Calculated properties

1. the gas-phase abstraction RuH2(PF3)4 + Cl → RuH(PF3)4 + HCl: ωB97X-D3(BJ) Hirshfeld charge on the Ru in the first product -0.03 e, Cl-H distance (new bond in the second product) 1.28 Å, Cl-H Mayer bond order (new bond in the second product) 0.99, Hirshfeld charge on the Cl in the second product -0.13 e